First-principles data

Q: What does r2SCAN give for Ca4PdZn [#123]?
A: The electric field gradient Vzz at Pd is 0.19 ×10²¹ V/m², the asymmetry parameter of the electric field gradient at Pd is 0.00, the magnitude of the Pd quadrupole coupling constant is 3.04 MHz, the highest ν_NQR(Pd) is 0.913 MHz, the electric field gradient Vzz at Zn is 0.71 ×10²¹ V/m² and the asymmetry parameter of the electric field gradient at Zn is 0.00.

Q: What does r2SCAN give for MgPt2Cu [#139]?
A: The electric field gradient Vzz at Mg is -0.88 ×10²¹ V/m², the asymmetry parameter of the electric field gradient at Mg is 0.00, the magnitude of the Mg quadrupole coupling constant is 4.25 MHz, the highest ν_NQR(Mg) is 1.27 MHz, the electric field gradient Vzz at Cu is -1.93 ×10²¹ V/m² and the asymmetry parameter of the electric field gradient at Cu is 0.00.

Task: estimate the r2SCAN result for Y3Ag2In9 [#71].
Answer: electric field gradient Vzz at Ag -1.24 ×10²¹ V/m² and asymmetry parameter of the electric field gradient at Ag 0.26

Q: What does r2SCAN give for Zr3PdPt2ZnIn2 [#38]?
A: The electric field gradient Vzz at Pd is 6.53 ×10²¹ V/m², the asymmetry parameter of the electric field gradient at Pd is 0.38, the magnitude of the Pd quadrupole coupling constant is 104 MHz, the highest ν_NQR(Pd) is 30.4 MHz, the electric field gradient Vzz at Zn is 1.35 ×10²¹ V/m² and the asymmetry parameter of the electric field gradient at Zn is 0.64.

Q: What does r2SCAN give for ScMn2Pd8 [#12]?
A: The electric field gradient Vzz at Sc is 0.34 ×10²¹ V/m², the asymmetry parameter of the electric field gradient at Sc is 0.63, the magnitude of the Sc quadrupole coupling constant is 1.82 MHz, the highest ν_NQR(Sc) is 0.375 MHz, the electric field gradient Vzz at Mn is -1.44 ×10²¹ V/m² and the asymmetry parameter of the electric field gradient at Mn is 0.26.

Q: What does r2SCAN give for Sc4PS3 [#65]?
A: The electric field gradient Vzz at P is 0.14 ×10²¹ V/m² and the asymmetry parameter of the electric field gradient at P is 0.47.

Q: What does r2SCAN give for Rb2LiAgF6 [Fm-3m]?
A: The electric field gradient Vzz at Rb is -0.005 ×10²¹ V/m², the asymmetry parameter of the electric field gradient at Rb is 0.00, the magnitude of the Rb quadrupole coupling constant is 0.017 MHz, the highest ν_NQR(Rb) is 0.008 MHz, the electric field gradient Vzz at Li is 0.00 ×10²¹ V/m² and the electric field gradient Vzz at Ag is 0.014 ×10²¹ V/m².

Q: What does r²SCAN+rVV10 give for BaPbHgO2I2 [Cm]?
A: The electric field gradient Vzz at Ba is 6.60 ×10²¹ V/m², the asymmetry parameter of the electric field gradient at Ba is 0.13, the magnitude of the Ba quadrupole coupling constant is 37.7 MHz, the highest ν_NQR(Ba) is 18.9 MHz, the electric field gradient Vzz at Pb is -25.7 ×10²¹ V/m² and the asymmetry parameter of the electric field gradient at Pb is 0.93.

Task: estimate the r²SCAN+rVV10 result for SrCaIrSi [#160].
Answer: electric field gradient Vzz at Sr -3.97 ×10²¹ V/m², asymmetry parameter of the electric field gradient at Sr 0.00, magnitude of the Sr quadrupole coupling constant 29.3 MHz, highest ν_NQR(Sr) 4.88 MHz, electric field gradient Vzz at Ca -0.20 ×10²¹ V/m² and asymmetry parameter of the electric field gradient at Ca 0.00

Task: estimate the r2SCAN result for BaSrPd2As4 [#38].
Answer: electric field gradient Vzz at Ba -1.33 ×10²¹ V/m², asymmetry parameter of the electric field gradient at Ba 0.52, magnitude of the Ba quadrupole coupling constant 7.60 MHz, highest ν_NQR(Ba) 3.96 MHz, electric field gradient Vzz at Sr 0.91 ×10²¹ V/m² and asymmetry parameter of the electric field gradient at Sr 0.68

Task: estimate the r2SCAN result for Eu2GeO5 [#15].
Answer: electric field gradient Vzz at Ge 3.84 ×10²¹ V/m², asymmetry parameter of the electric field gradient at Ge 0.88, magnitude of the Ge quadrupole coupling constant 18.2 MHz and highest ν_NQR(Ge) 2.84 MHz

Q: What does r²SCAN+rVV10 give for TiNb2Se4S2 [#160]?
A: The electric field gradient Vzz at Ti is -4.83 ×10²¹ V/m², the asymmetry parameter of the electric field gradient at Ti is 0.00, the magnitude of the Ti quadrupole coupling constant is 28.9 MHz and the highest ν_NQR(Ti) is 6.18 MHz.

Q: What does r²SCAN+rVV10 give for SrIrGe [#129]?
A: The electric field gradient Vzz at Sr is -4.62 ×10²¹ V/m², the asymmetry parameter of the electric field gradient at Sr is 0.00, the magnitude of the Sr quadrupole coupling constant is 34.1 MHz, the highest ν_NQR(Sr) is 5.68 MHz, the electric field gradient Vzz at Ge is 0.56 ×10²¹ V/m² and the asymmetry parameter of the electric field gradient at Ge is 0.00.

Task: estimate the r2SCAN result for Ba2(PO4)Br [#14].
Answer: electric field gradient Vzz at P -1.09 ×10²¹ V/m², asymmetry parameter of the electric field gradient at P 0.35, electric field gradient Vzz at Br 3.32 ×10²¹ V/m², asymmetry parameter of the electric field gradient at Br 0.37, magnitude of the Br quadrupole coupling constant 24.8 MHz and highest ν_NQR(Br) 12.7 MHz

Task: estimate the r2SCAN result for Ca3Zn2Ga2 [Pbcm].
Answer: electric field gradient Vzz at Zn 5.40 ×10²¹ V/m², asymmetry parameter of the electric field gradient at Zn 0.14, magnitude of the Zn quadrupole coupling constant 15.9 MHz and highest ν_NQR(Zn) 4.76 MHz

Task: estimate the r2SCAN result for LaIrPd2Al4 [#166].
Answer: electric field gradient Vzz at La 4.70 ×10²¹ V/m², asymmetry parameter of the electric field gradient at La 0.00, magnitude of the La quadrupole coupling constant 23.4 MHz, highest ν_NQR(La) 5.01 MHz, electric field gradient Vzz at Pd -2.88 ×10²¹ V/m² and asymmetry parameter of the electric field gradient at Pd 0.00

Q: What does r²SCAN+U give for CuRhAsO6 [#9]?
A: The electric field gradient Vzz at Cu is -21.5 ×10²¹ V/m², the asymmetry parameter of the electric field gradient at Cu is 0.21, the magnitude of the Cu quadrupole coupling constant is 115 MHz, the highest ν_NQR(Cu) is 57.7 MHz, the electric field gradient Vzz at Rh is 7.01 ×10²¹ V/m² and the asymmetry parameter of the electric field gradient at Rh is 0.21.

Task: estimate the r2SCAN result for LaPd4Ga8 [#139].
Answer: electric field gradient Vzz at La 6.88 ×10²¹ V/m², asymmetry parameter of the electric field gradient at La 0.00, magnitude of the La quadrupole coupling constant 34.3 MHz, highest ν_NQR(La) 7.34 MHz, electric field gradient Vzz at Pd -3.67 ×10²¹ V/m² and asymmetry parameter of the electric field gradient at Pd 0.18

Task: estimate the r²SCAN+rVV10 result for C15H14F2N2O [#18].
Answer: electric field gradient Vzz at O -12.1 ×10²¹ V/m², asymmetry parameter of the electric field gradient at O 0.91, magnitude of the O quadrupole coupling constant 7.48 MHz, highest ν_NQR(O) 2.01 MHz, electric field gradient Vzz at N -9.37 ×10²¹ V/m² and asymmetry parameter of the electric field gradient at N 0.27

Task: estimate the r2SCAN result for Ba2Ga2Ge [C2/m].
Answer: electric field gradient Vzz at Ge -5.84 ×10²¹ V/m², asymmetry parameter of the electric field gradient at Ge 0.30, magnitude of the Ge quadrupole coupling constant 27.7 MHz and highest ν_NQR(Ge) 4.58 MHz

Q: What does r2SCAN give for PtCu2Sn4 [#166]?
A: The electric field gradient Vzz at Cu is -2.69 ×10²¹ V/m², the asymmetry parameter of the electric field gradient at Cu is 0.00, the magnitude of the Cu quadrupole coupling constant is 14.3 MHz and the highest ν_NQR(Cu) is 7.15 MHz.

Q: What does r2SCAN give for Au6Zn [#166]?
A: The electric field gradient Vzz at Zn is -0.46 ×10²¹ V/m², the asymmetry parameter of the electric field gradient at Zn is 0.00, the magnitude of the Zn quadrupole coupling constant is 1.35 MHz and the highest ν_NQR(Zn) is 0.406 MHz.

Task: estimate the r²SCAN+rVV10 result for Sr2AgAs [#38].
Answer: electric field gradient Vzz at Ag 14.9 ×10²¹ V/m², asymmetry parameter of the electric field gradient at Ag 0.24, electric field gradient Vzz at As -8.82 ×10²¹ V/m², asymmetry parameter of the electric field gradient at As 0.07, magnitude of the As quadrupole coupling constant 66.3 MHz and highest ν_NQR(As) 33.2 MHz

Task: estimate the r2SCAN result for Li4Sm3Ge4 [#71].
Answer: electric field gradient Vzz at Li 0.05 ×10²¹ V/m², asymmetry parameter of the electric field gradient at Li 0.38, magnitude of the Li quadrupole coupling constant 0.053 MHz and highest ν_NQR(Li) 0.027 MHz

Task: estimate the r2SCAN result for Ho3PON4 [#140].
Answer: electric field gradient Vzz at N -2.36 ×10²¹ V/m², asymmetry parameter of the electric field gradient at N 0.72, magnitude of the N quadrupole coupling constant 1.17 MHz and highest ν_NQR(N) 1.09 MHz

Task: estimate the r²SCAN+rVV10 result for Cs2Zn3GeP4 [C222].
Answer: electric field gradient Vzz at Cs -5.52 ×10²¹ V/m², asymmetry parameter of the electric field gradient at Cs 0.17, magnitude of the Cs quadrupole coupling constant 0.458 MHz, highest ν_NQR(Cs) 0.098 MHz, electric field gradient Vzz at Ge -2.06 ×10²¹ V/m² and asymmetry parameter of the electric field gradient at Ge 0.01

Task: estimate the r2SCAN result for Sr2NiPdAl4 [#38].
Answer: electric field gradient Vzz at Ni -2.63 ×10²¹ V/m², asymmetry parameter of the electric field gradient at Ni 0.84, magnitude of the Ni quadrupole coupling constant 10.3 MHz, highest ν_NQR(Ni) 5.73 MHz, electric field gradient Vzz at Pd 8.50 ×10²¹ V/m² and asymmetry parameter of the electric field gradient at Pd 0.15

Q: What does r2SCAN give for Ba2Sr3GaAl5 [#187]?
A: The electric field gradient Vzz at Ba is -2.89 ×10²¹ V/m², the asymmetry parameter of the electric field gradient at Ba is 0.00, the magnitude of the Ba quadrupole coupling constant is 16.5 MHz, the highest ν_NQR(Ba) is 8.26 MHz, the electric field gradient Vzz at Ga is 2.51 ×10²¹ V/m² and the asymmetry parameter of the electric field gradient at Ga is 0.00.

Q: What does r2SCAN give for V5NiPd4 [#123]?
A: The electric field gradient Vzz at Ni is 0.54 ×10²¹ V/m², the asymmetry parameter of the electric field gradient at Ni is 0.00, the magnitude of the Ni quadrupole coupling constant is 2.13 MHz and the highest ν_NQR(Ni) is 1.07 MHz.

Q: What does r²SCAN+rVV10 give for AuPCl4 [#14]?
A: The electric field gradient Vzz at P is -10.0 ×10²¹ V/m² and the asymmetry parameter of the electric field gradient at P is 0.06.

Task: estimate the r2SCAN result for Y4Ge3 [#220].
Answer: electric field gradient Vzz at Y -1.07 ×10²¹ V/m², asymmetry parameter of the electric field gradient at Y 0.00, electric field gradient Vzz at Ge 6.53 ×10²¹ V/m², asymmetry parameter of the electric field gradient at Ge 0.00, magnitude of the Ge quadrupole coupling constant 31.0 MHz and highest ν_NQR(Ge) 5.16 MHz

Task: estimate the r²SCAN+rVV10 result for Sb3SBr7 [#8].
Answer: electric field gradient Vzz at S -4.55 ×10²¹ V/m², asymmetry parameter of the electric field gradient at S 0.82, magnitude of the S quadrupole coupling constant 7.64 MHz and highest ν_NQR(S) 4.22 MHz